Simulation summary

Calculations on Cr4AgZnTe4Se4 (Imm2) with PET-OMat-S (machine-learned potential) yield a transverse speed of sound in a polycrystal of 1.793 km/s and an elastic Debye temperature of 207.8 K.